{"compound": "Na2Au2Se3S", "space_group": "Amm2", "method": "PBEsol", "lowest zone-center optical phonon frequency (negative if imaginary) [cm^-1]": -26.84}
{"compound": "YAlV2O8", "space_group": "I-4", "method": "PBEsol", "lowest zone-center optical phonon frequency (negative if imaginary) [cm^-1]": -151.1, "average high-frequency dielectric constant": 5.639, "static refractive index n(0) averaged over directions": 2.375, "optical birefringence (extraordinary minus ordinary)": -0.144}
{"compound": "Ba2TiSnO6", "space_group": "#225", "method": "r2SCAN", "lowest zone-center optical phonon frequency (negative if imaginary) [cm^-1]": 126.6}
{"compound": "Ta5Ni2", "space_group": "#139", "method": "SevenNet-0 (machine-learned potential)", "lowest zone-center optical phonon frequency (negative if imaginary) [cm^-1]": 47.31}
{"compound": "In2TiF6", "space_group": "#12", "method": "r2SCAN", "remark": "doubtful: it relaxed to a cell whose proportions differ from the given one's by over 8%", "lowest zone-center optical phonon frequency (negative if imaginary) [cm^-1]": 26.28, "average high-frequency dielectric constant": 3.612, "static refractive index n(0) averaged over directions": 1.901}
{"compound": "KAgTe", "space_group": "P63/mmc", "method": "SevenNet-0 (machine-learned potential)", "lowest zone-center optical phonon frequency (negative if imaginary) [cm^-1]": 27.21}
{"compound": "WMo2", "space_group": "#2", "system": "+3% (010) biaxial strain, out-of-plane dimension fixed", "method": "PBEsol", "lowest zone-center optical phonon frequency (negative if imaginary) [cm^-1]": 110.1}
{"compound": "CsCuSe", "space_group": "#63", "system": "ε_[100] = -1.2%, uniaxial", "method": "PBEsol", "lowest zone-center optical phonon frequency (negative if imaginary) [cm^-1]": 22.61, "average high-frequency dielectric constant": 4.595, "static refractive index n(0) averaged over directions": 2.144}
{"compound": "Pd4Au", "space_group": "Immm", "system": "+1.5% biaxial strain in the (010) plane", "method": "r2SCAN", "lowest zone-center optical phonon frequency (negative if imaginary) [cm^-1]": 64.25}
{"compound": "NOClF4", "space_group": "I4cm", "system": "at 3 GPa", "method": "rVV10", "lowest zone-center optical phonon frequency (negative if imaginary) [cm^-1]": 62.45}
{"compound": "Cu3N", "space_group": "Pm-3m", "system": "+2.4% biaxial strain in the (110) plane", "method": "PBEsol+U", "lowest zone-center optical phonon frequency (negative if imaginary) [cm^-1]": 82.57}
{"compound": "Ta2VC3", "space_group": "#129", "method": "HSE06", "lowest zone-center optical phonon frequency (negative if imaginary) [cm^-1]": 86.08}
{"compound": "Na2GeN2", "space_group": "#139", "system": "+1.5% (100) biaxial strain, out-of-plane dimension fixed", "method": "PBEsol", "lowest zone-center optical phonon frequency (negative if imaginary) [cm^-1]": 98.39}
{"compound": "ScPdGa5", "space_group": "#123", "method": "r2SCAN", "lowest zone-center optical phonon frequency (negative if imaginary) [cm^-1]": 88.32}
{"compound": "ordered CaHf0.5Ti0.5Sb2", "space_group": "#10", "method": "HSE06", "lowest zone-center optical phonon frequency (negative if imaginary) [cm^-1]": 57.91}
{"compound": "InHSe", "space_group": "#2", "method": "r2SCAN+D3(BJ)", "remark": "doubtful", "lowest zone-center optical phonon frequency (negative if imaginary) [cm^-1]": 39.41}
{"compound": "Rh2CdGa3", "space_group": "#69", "method": "HSE06", "lowest zone-center optical phonon frequency (negative if imaginary) [cm^-1]": 17.50}
{"compound": "D022 VPt3", "space_group": "I4/mmm", "system": "+3% biaxial strain in the (100) plane", "method": "HSE06", "lowest zone-center optical phonon frequency (negative if imaginary) [cm^-1]": 94.91}
{"compound": "SrIn2S4", "space_group": "#97", "method": "PBEsol", "lowest zone-center optical phonon frequency (negative if imaginary) [cm^-1]": 51.84, "average high-frequency dielectric constant": 5.958, "static refractive index n(0) averaged over directions": 2.441, "optical birefringence (extraordinary minus ordinary)": 0.324}
{"compound": "ordered Ga0.8Al0.2P0.4As0.6", "space_group": "#160", "system": "(0001) biaxial strain, ε = -3%", "method": "SevenNet-l3i5 (machine-learned potential)", "lowest zone-center optical phonon frequency (negative if imaginary) [cm^-1]": 42.18}
{"compound": "VPt2Al", "space_group": "Fm-3m", "method": "SevenNet-0 (machine-learned potential)", "lowest zone-center optical phonon frequency (negative if imaginary) [cm^-1]": 24.58}
{"compound": "HfGa2Al3", "space_group": "P-4m2", "method": "HSE06", "lowest zone-center optical phonon frequency (negative if imaginary) [cm^-1]": 89.57}
{"compound": "Al3P2As", "space_group": "I-4m2", "system": "at 2 GPa", "method": "PBEsol", "lowest zone-center optical phonon frequency (negative if imaginary) [cm^-1]": 97.33, "average lattice thermal conductivity at room temperature [W/mK]": 41.68, "κ_lat ⊥ c at room temperature [W/mK]": 46.65, "Tr(κL)/3 at room temperature with zero isotopic mass variance [W/mK]": 41.68}
{"compound": "CO", "space_group": "#62", "method": "HSE06+D3", "lowest zone-center optical phonon frequency (negative if imaginary) [cm^-1]": 34.69}